Calculations on an O atom (in a molecule with no bond to the surface; bonded to H and O; donating an H bond to O; one of 2 alike) of intact adsorbed H2O2 on amorphous SiO2 with 4.1 OH per nm² (coverage 0.69 per nm²) with HSE06 ΔSCF on r2SCAN+rVV10 geometries (remark: its lab check passed, but had no case like this; one small patch, and a learned potential made the glass; the surface is metastable, as it has a lower form; less sure, as electrons probably drifted into a level that the hole pulls down) yield a core-level O 1s binding energy (from the vacuum level of the adsorbate-free surface, calibrated to one measured line) of 540.11 eV and a core-level O 1s binding-energy shift (relative to the substrate's own line) of 1.94 eV.